{"formula": "YBr3", "sg": "C2/m", "case": "sheet, 2 layers", "xc": "PBE+D3(BJ)", "theoretical E_gap [eV]": 3.85}